First-principles data

yttrium copper antimonide (YCuSb2) (space group P4/nmm) was studied in rev-vdW-DF2 (remark: doubtful: it includes the strain energy of another functional's geometry), where its heat of formation equals -0.6 eV per atom. Within PBEsol, strontium lead copper oxide (SrPb3Cu2O6) (space group C2) is found to have a heat of formation of -1.2 eV per atom. indium tin telluride (In4SnTe5) (space group I4/mmm) was studied in mBEEF (remark: doubtful: it includes the strain energy of another functional's geometry), where its heat of formation equals -0.3 eV per atom. Within PBEsol, Rb2Pt4SeS5 (space group Cm) is found to have a heat of formation of -0.7 eV per atom. Cd6TeSe5 (space group P1) was studied in MACE-MPA-0 (machine-learned potential), where its heat of formation equals -0.5 eV per atom. Within PBEsol, Y6P5As (space group C2/m) is found to have a heat of formation of -1.7 eV per atom. Within BLYP, MgYPt2 intermetallic (space group P4/mmm) (remark: doubtful: it includes the strain energy of another functional's geometry) is found to have a heat of formation of -1.1 eV per atom. Within HSE06, barium gallium silicide (BaGa2Si2) (space group Cmcm) (remark: doubtful: it includes the strain energy of another functional's geometry) is found to have a heat of formation of -0.4 eV per atom. rubidium potassium platinum oxide (RbK2PtO4) (space group I-4m2) was studied in MACE-MPA-0 (machine-learned potential), where its heat of formation equals -1.2 eV per atom. GaCdZnAgTe4 (space group Pm) was studied in PET-MAD-S 1.6 (machine-learned potential), where its heat of formation equals -0.4 eV per atom. Within r2SCAN, palladium platinum fluoride (Pd2PtF9) (space group P321) (remark: doubtful: it includes the strain energy of another functional's geometry) is found to have a heat of formation of -1.3 eV per atom. A sheet of TaV3Te8 (space group R-3m) (1 layer) was studied in MACE-MPA-0 (machine-learned potential) (remark: doubtful: it includes the strain energy of another functional's geometry), where its heat of formation equals -0.3 eV per atom.